| formula | space group | system | theory | D(E) averaged from about 0.4 eV below to about 0.4 eV above EF [states/eV per atom] |
|---|---|---|---|---|
| Y5ScSb6 | C2/m | neutral Sb interstitial, 36-atom cell | HSE12s | 0.165 |